Simulation summary

At the DFT-PBEsol level, InSc₂YN₄ (space group No. 10) shows an electron effective mass m* of 0.26 m0.
According to PBE+D3(BJ), Mo2Se3Te (space group P3m1) (-1% uniaxial strain along [11-20]) (remark: doubtful) has an electron effective mass m* of 0.53 m0.
According to DFT-PBE, a sheet of Cd2SSe has an electron effective mass m* of 0.49 m0.
According to DFT-PBE, Sn₄S₅Se₃ (space group No. 8) has an electron effective mass m* of 0.37 m0.
According to DFT (LDA), molybdenum sulfide selenide (MoSeS) (space group No. 187) (-0.75% biaxial strain in the (0001) plane) has an electron effective mass m* of 0.61 m0.
At the DFT (r2SCAN) level, PbBi2ZrO6 (space group R32) (at 6 GPa) shows an electron effective mass m* of 2.54 m0.
According to DFT-PBE, CdSiO3 (space group C2/m) (-4.5% biaxial strain in the (100) plane, other dimensions held) has an electron effective mass m* of 0.36 m0.
At the GLLB-SC level, a 2D form of ZrHf₂S₆ (+0.75% biaxial strain in its plane) (remark: doubtful) shows an electron effective mass m* of 0.50 m0.
According to DFT-PBEsol, Mo₂SSe₂Te (space group No. 156) (+1.5% biaxial strain in the (0001) plane) (remark: doubtful: the gap is so narrow that the bands may be inverted) has an electron effective mass m* of 0.63 m0.
At the DFT (LDA) level, zirconium germanate (ZrGeO₄) (space group No. 166) (+1.2% shear strain between [1-100] and [0001]) shows an electron effective mass m* of 0.85 m0.
At the PBE+D3(BJ) level, PtZrS₄ (space group No. 13) shows an electron effective mass m* of 1.13 m0.
According to DFT (LDA), MgZn3O4 (space group P3m1) (-1.6% uniaxial strain along [1-100]) has an electron effective mass m* of 0.21 m0.
At the DFT (LDA) level, Ta₂YLuO₈ (space group No. 5) shows an electron effective mass m* of 1.40 m0.
At the DFT-PBEsol level, InScY₂N₄ (space group No. 160) (+2.25% shear strain between [1-100] and [0001]) (remark: doubtful) shows an electron effective mass m* of 0.37 m0.
According to mBJ, Al₃N₂P (space group No. 44) has an electron effective mass m* of 0.35 m0.
According to vdW-DF, Cd₂MgSe₃ (space group No. 4) (-1% uniaxial strain along [010]) has an electron effective mass m* of 0.13 m0.
According to DFT-PBEsol, Al₂InSc₃N₆ (space group No. 5) (-2% uniaxial strain along [001]) has an electron effective mass m* of 0.45 m0.
At the DFT-PBE level, BaCa2Sb2 (space group P-3m1) shows an electron effective mass m* of 0.46 m0.
According to r2SCAN+D3(BJ), α-beryllium chloride (space group No. 72) (+2% biaxial strain in the (100) plane) has an electron effective mass m* of 0.65 m0.
At the rev-vdW-DF2 level, manganese(II) iodide (MnI₂) (space group No. 12) (+3.6% uniaxial strain along [010]) (remark: doubtful) shows an electron effective mass m* of 1.52 m0.
According to DFT-PBE, HfNF (space group No. 216) has an electron effective mass m* of 1.18 m0.
At the DFT (r2SCAN) level, Al₃As₂Sb (space group No. 156) (+1.5% biaxial strain in the (10-10) plane, other dimensions held) shows an electron effective mass m* of 0.12 m0.
According to r2SCAN+D3(BJ), GaAlP2 (space group P-4m2) (-1.6% biaxial strain in the (100) plane) has an electron effective mass m* of 0.39 m0.
According to SCAN, TiHfSr₂O₆ (space group No. 25) (-3% biaxial strain in the (001) plane) (remark: doubtful) has an electron effective mass m* of 1.62 m0.
Experiment gives InGaZnO4 (amorphous) an electron mass of 0.34 m_e. At the BLYP level, IGZO (InGaZnO₄) (space group No. 160) shows an electron effective mass m* of 0.16 m0.
At the DFT (LDA) level, Sn₄S₇Se (space group No. 8) (-1% uniaxial strain along [001]) shows an electron effective mass m* of 0.31 m0.
At the PBEsol+U level, spinel cobalt rhodite (+2% biaxial strain in the (001) plane) shows an electron effective mass m* of 0.47 m0.
At the DFT-PBE level, TiZrBa₂O₆ (space group No. 123) (+1.2% biaxial strain in the (001) plane) (remark: doubtful: the result may have an error that comes from the set-up or the analysis) shows an electron effective mass m* of 0.60 m0.
According to DFT (r2SCAN), a sheet of Bi2S3 (+2% biaxial strain in its plane) has an electron effective mass m* of 0.22 m0.
At the AM05 level, GeSiO₄ (space group No. 3) shows an electron effective mass m* of 0.53 m0.
According to DFT (r2SCAN), tetragonal lead titanate (space group No. 99) (remark: doubtful) has an electron effective mass m* of 0.83 m0.
According to revPBE+D3(BJ), Lu₂MgO₄ (space group No. 139) has an electron effective mass m* of 0.36 m0.